First-principles data

sodium chromite (NaCrO2) (space group C2/m, no. 12), (001) biaxial strain, ε = +1.5%
functional: mBJ
net spin moment: 0.00 μB/atom

K2NiF4-type Sr2CrO4
functional: WC
net spin moment: 0.28 μB/atom

Ge3SiO8 (space group Cmmm, no. 65), under biaxial strain of +1.5% in the (100) plane, other dimensions fixed
functional: DFT (PBE)
remark: without LO-TO splitting
maximum zone-center phonon frequency (no LO-TO splitting): 784 cm^-1

IrRu3Si4 (space group Pm, no. 6), lattice fixed to that of IrNi3Si4
functional: DFT-LDA
density of electronic states g(E) within roughly 0.2 eV on either side of the Fermi level: 0.612 states/eV per atom

La2PbTiO6 (space group R-3, no. 148)
functional: DFT (PBEsol)
remark: without LO-TO splitting
maximum zone-center phonon frequency (no LO-TO splitting): 641 cm^-1

Al2SbAs (space group P3m1)
functional: r2SCAN+rVV10
E_f: -0.36 eV/atom

GeTe, sheet
functional: HSE06 hybrid DFT
calculated lowest direct bandgap: 0.991 eV

InAlSb2 (space group Cm), -1.5% biaxial strain in the (010) plane
functional: PET-MAD-S 1.6 (machine-learned potential)
strain energy Es: 4.334 meV atom⁻¹
mean in-plane stress σ∥ (positive = tensile): -1.423 GPa

CrTi4NbN6 (space group P-3m1), +1% uniaxial strain along [0001]
functional: HSE06 hybrid DFT
calculated VBM–CBM gap: 0.00 eV

Zn2TeSe (space group P-4m2, no. 115), (100) biaxial strain, ε = +1%
functional: DFT (PBE)
volume: 26.8 Å³/atom

PtIr7Ge7Si (space group Cm)
functional: DFT-LDA
density of electronic states g(E) within roughly 0.4 eV on either side of the Fermi level: 0.376 states/eV per atom

MnFeCo2Ni4 (space group Pmm2, no. 25), -2% [100] uniaxial strain
functional: DFT (PBE)
net spin moment: 1.40 μB/atom